Task: estimate the DFT-r2SCAN result for SnSi<sub>2</sub>CO<sub>8</sub> (C2, monoclinic).
Answer: mean distance d<sub>avg</sub> of the 4 nearest atoms from the C site 1.387 Å

Q: What does DFT-PBE give for CSi<sub>2</sub>O<sub>6</sub> (C2, monoclinic)?
A: The mean distance d<sub>avg</sub> of the 4 nearest atoms from the C site is 1.396 Å.

Q: What does DFT-r2SCAN give for Sn7C (Cm)?
A: The mean distance d<sub>avg</sub> of the 4 nearest atoms from the C site is 2.356 Å.

Q: What does DFT-PBEsol give for C9Si7 (Pm)?
A: The mean distance d<sub>avg</sub> of the 4 nearest atoms from the C site is 1.694 Å.

Task: estimate the DFT (LDA) result for C<sub>2</sub>SiN<sub>4</sub> (Pm, monoclinic).
Answer: mean distance d<sub>avg</sub> of the 4 nearest atoms from the C site 1.508 Å

Task: estimate the DFT-r2SCAN result for SnGe<sub>4</sub>C (P2<sub>1</sub>, monoclinic).
Answer: mean distance d<sub>avg</sub> of the 4 nearest atoms from the C site 2.034 Å

Q: What does DFT-PBE give for CSiO<sub>4</sub> (P2<sub>1</sub>, monoclinic)?
A: The mean distance d<sub>avg</sub> of the 4 nearest atoms from the C site is 1.386 Å.

Task: estimate the DFT-PBE result for CSi<sub>3</sub> (C2/m, monoclinic).
Answer: mean distance d<sub>avg</sub> of the 4 nearest atoms from the C site 2.005 Å

Q: What does DFT-PBEsol give for GeC<sub>3</sub>O<sub>8</sub> (C2, monoclinic)?
A: The mean distance d<sub>avg</sub> of the 4 nearest atoms from the C site is 1.401 Å.

Q: What does DFT-r2SCAN give for CGeSi<sub>10</sub> (Cm, monoclinic)?
A: The mean distance d<sub>avg</sub> of the 4 nearest atoms from the C site is 2.079 Å.

Q: What does DFT-PBE give for Ge<sub>3</sub>C (C2/m, monoclinic)?
A: The mean distance d<sub>avg</sub> of the 4 nearest atoms from the C site is 1.947 Å.

Task: estimate the DFT-PBEsol result for CSi<sub>3</sub>O<sub>8</sub> (C2, monoclinic).
Answer: mean distance d<sub>avg</sub> of the 4 nearest atoms from the C site 1.391 Å